Calculated properties

gas-phase abstraction Pt(CH3)2(cod) + H → Pt(CH2)(CH3)(cod) + H2, cod: 1,5-cyclooctadiene by ωB97X-D3(BJ) -> Hirshfeld charge on the Pt in the first product 0.35 e, H-H distance (new bond in the second product) 0.76 Å, H-H Mayer bond order (new bond in the second product) 1.00
gas-phase abstraction Pt(MeCp)(CH3)3 + H → Pt(cyclo[C(CH2)CHCHCHCH])(CH3)3 + H2 by ωB97X-D3(BJ) -> Hirshfeld charge on the Pt in the first product 0.49 e, H-H distance (new bond in the second product) 0.76 Å, H-H Mayer bond order (new bond in the second product) 1.00